| Formula | Space group | Case | Theory | Remark | Result | expt. |
|---|---|---|---|---|---|---|
| HfTa2 | Fd-3m | - | PBEsol | - | density of states within about 0.2 eV of the Fermi level 2.132 states/eV per atom | - |
| AlB2N2P | Cm | - | LDA | - | volume 12.9 Å³ per atom | - |
| beta-WC | - | - | PBEsol | - | density of states within about 0.2 eV of the Fermi level 0.536 states/eV per atom | - |
| Al2NP | P-6m2 | - | PBE+D3(BJ) | - | formation energy 0.07 eV per atom | - |
| GaSc3AlN5 | Cm | - | r2SCAN | - | density 4.772 g/cm³; mean distance to the nearest neighbour 2.121 Å; lattice constant a 10.18 Å; lattice constant b 3.085 Å; lattice constant c 7.590 Å; β of the conventional cell 118.2 ° | - |
| InGa2AlP4 | Cm | biaxially strained by +1% in the (010) plane | PBE | - | lattice constant a 13.30 Å; lattice constant b 3.944 Å; lattice constant c 6.959 Å; density 3.743 g/cm³; mean distance to the nearest neighbour 2.413 Å; shortest distance from P to its first shell of neighbours 2.375 Å | - |
| MgZn3S3Te | P3m1 | - | PBEsol | without LO-TO splitting | highest zone-center phonon 362 cm⁻¹ | - |
| ZrCo6Ge3Si3 | P-6m2 | -0.8% [1-100] uniaxial strain | r2SCAN | - | density of states within about 0.4 eV of the Fermi level 0.564 states/eV per atom; energy relative to the unstrained cell 0.778 meV/atom; uniaxial stress, positive in tension -2.472 GPa | - |
| AlB7N8 | Pmm2 | - | PET-MAD-S 1.6+D3(BJ) (machine-learned potential) | - | volume 10.1 Å³ per atom | - |
| Y3Sc2InN6 | P3m1 | - | PET-MAD-S 1.6 (machine-learned potential) | - | bulk modulus 165 GPa | - |
| ordered Hf0.25Ti0.75N | Cmmm | strained +2.25% in shear between [100] and [010] | PBEsol | - | density of states within about 0.2 eV of the Fermi level 0.398 states/eV per atom; energy relative to the unstrained cell 2.477 meV/atom; shear stress 3.521 GPa | - |
| Pd3Fe | Pmmn | - | vdW-DF | - | density of states within about 0.2 eV of the Fermi level 0.613 states/eV per atom; spin polarisation near the Fermi level -53.71 %; largest spin moment on one atom 3.318 μB | Pd3Fe (Cu3Au type, Pm-3m): ordered moment = 2.7 μB (for Fe) |